DFT results

compound, symmetry, system, theory, volume per atom [Å³/atom]
orthorhombic PbMgCd4Se4Te2, "Pmm2, No. 25", at 3 GPa, GGA-PBEsol, 30
Ca2ZnSn, Fm-3m, -, r²SCAN+SOC, 27